DFT results

* WZ InP: r2SCAN+D4 lowest zone-centre optic mode frequency (negative when imaginary) 55.16 cm^-1
* ScSbSe<sub>2</sub>Te, sheet, in-plane ε<sub>xx</sub> = ε<sub>yy</sub> = +2%: WC lowest zone-centre optic mode frequency (negative when imaginary) 53.86 cm^-1
* AlN (Fm-3m, no. 225), +1% biaxial strain parallel to (111): GGA-PBEsol lowest zone-centre optic mode frequency (negative when imaginary) 442.4 cm^-1, mean electronic dielectric constant ε<sub>∞</sub> 5.218, orientationally averaged refractive index in the long-wavelength limit 2.284, Δn (n<sub>e</sub> − n<sub>o</sub>) -0.016 [lab value: unstrained AlN (P63mc): electronic permittivity = 4.6, refractive index = 2.15 (at 413.3 nm)]
* WMoS2Te2 (P-6m2): LDA lowest zone-centre optic mode frequency (negative when imaginary) 34.22 cm^-1
* hcp Fe (P63/mmc), -1.5% uniaxial strain along [11-20]: GGA-PBE (remark: doubtful) lowest zone-centre optic mode frequency (negative when imaginary) 234.1 cm^-1
* hexagonal close-packed Re, +1.6% strain applied along the [1-100] axis: GGA-PBE (remark: doubtful) lowest zone-centre optic mode frequency (negative when imaginary) 89.71 cm^-1
* anti-Ruddlesden-Popper Ca<sub>4</sub>Sb<sub>2</sub>O (I4/mmm, no. 139): PET-OMat-S (machine-learned potential) lowest zone-centre optic mode frequency (negative when imaginary) 59.31 cm^-1
* TiRuIrAl (P4mm): PET-MAD-S 1.6 (machine-learned potential) lowest zone-centre optic mode frequency (negative when imaginary) 128.7 cm^-1
* MgH<sub>4</sub>ZnO<sub>4</sub> (P2/m, no. 10): MACE-MPA-0+D3(BJ) (machine-learned potential) lowest zone-centre optic mode frequency (negative when imaginary) 83.34 cm^-1
* Li<sub>2</sub>HfO<sub>3</sub> (C2/m, no. 12), +3% biaxial strain parallel to (001): LDA lowest zone-centre optic mode frequency (negative when imaginary) 167.8 cm^-1, mean electronic dielectric constant ε<sub>∞</sub> 3.773, orientationally averaged refractive index in the long-wavelength limit 1.942
* Cu<sub>2</sub>GaAlO<sub>4</sub> (P-3m1, no. 164): MACE-MPA-0+D3(BJ) (machine-learned potential) lowest zone-centre optic mode frequency (negative when imaginary) 60.37 cm^-1
* BaSrNBr (R3m, no. 160): GGA-PBEsol lowest zone-centre optic mode frequency (negative when imaginary) 68.35 cm^-1, mean electronic dielectric constant ε<sub>∞</sub> 5.544, orientationally averaged refractive index in the long-wavelength limit 2.354
* Be<sub>2</sub>NiCo (Fm-3m, no. 225): MACE-MPA-0 (machine-learned potential) lowest zone-centre optic mode frequency (negative when imaginary) 226.4 cm^-1
* SnGe5C2 (P3m1): GFN1-xTB (tight binding) lowest zone-centre optic mode frequency (negative when imaginary) -482.0 cm^-1
* SnPt<sub>2</sub>S<sub>6</sub> (P-3m1, no. 164): PET-OMat-S+D3(BJ) (machine-learned potential) lowest zone-centre optic mode frequency (negative when imaginary) 34.21 cm^-1
* hexagonal diamond Si (P6<sub>3</sub>/mmc, no. 194): rSCAN lowest zone-centre optic mode frequency (negative when imaginary) 111.0 cm^-1
* Sc<sub>2</sub>CO (R3m, no. 160): SevenNet-l3i5 (machine-learned potential) lowest zone-centre optic mode frequency (negative when imaginary) 120.3 cm^-1
* MgZnO<sub>2</sub> (P3m1, no. 156), +0.5% biaxial strain parallel to (0001): optB88-vdW lowest zone-centre optic mode frequency (negative when imaginary) 144.4 cm^-1
* wurtzite AlP: GFN1-xTB (tight binding) lowest zone-centre optic mode frequency (negative when imaginary) 94.18 cm^-1
* Cd<sub>2</sub>HgF<sub>6</sub> (Immm, no. 71): SevenNet-l3i5 (machine-learned potential) lowest zone-centre optic mode frequency (negative when imaginary) 72.18 cm^-1
* Hg<sub>2</sub>Zn<sub>5</sub>STe<sub>6</sub> (R3m, no. 160): SevenNet-0+D3(BJ) (machine-learned potential) lowest zone-centre optic mode frequency (negative when imaginary) 11.22 cm^-1
* GaAlAsSb (P3m1, no. 156): PET-OMAD-S (machine-learned potential) lowest zone-centre optic mode frequency (negative when imaginary) 51.76 cm^-1
* NbRu2 (Fd-3m): GGA-PBEsol lowest zone-centre optic mode frequency (negative when imaginary) -121.0 cm^-1
* MoSTe (R3m): PET-OMAD-S+D3(BJ) (machine-learned potential) lowest zone-centre optic mode frequency (negative when imaginary) 196.8 cm^-1
* MgZn3Se4 (Pm): MACE-MPA-0 (machine-learned potential) lowest zone-centre optic mode frequency (negative when imaginary) 49.55 cm^-1
* NaSb<sub>3</sub>O<sub>9</sub> (P6/mmm, no. 191): PET-OMAD-S (machine-learned potential) lowest zone-centre optic mode frequency (negative when imaginary) 74.58 cm^-1
* chalcopyrite ZnSnSb<sub>2</sub>, pressurized to 4 GPa: r²SCAN lowest zone-centre optic mode frequency (negative when imaginary) 39.62 cm^-1
* Ga<sub>2</sub>AlSb<sub>3</sub> (Imm2, no. 44): MACE-MPA-0 (machine-learned potential) lowest zone-centre optic mode frequency (negative when imaginary) 59.43 cm^-1
* CuCoS2 (R-3m): PET-OMat-S (machine-learned potential) lowest zone-centre optic mode frequency (negative when imaginary) 29.31 cm^-1
* CuAu-ordered InGaSb<sub>2</sub>, +3.6% shear deformation between [110] and [001]: GGA-PBEsol lowest zone-centre optic mode frequency (negative when imaginary) 41.32 cm^-1
* TaNbP<sub>2</sub> (Imm2, no. 44), +2.4% biaxial strain parallel to (010), zero out-of-plane strain: SevenNet-0 (machine-learned potential) lowest zone-centre optic mode frequency (negative when imaginary) 92.59 cm^-1
* hcp Pt, +1.5% biaxial strain parallel to (0001): GGA-PBEsol lowest zone-centre optic mode frequency (negative when imaginary) 23.36 cm^-1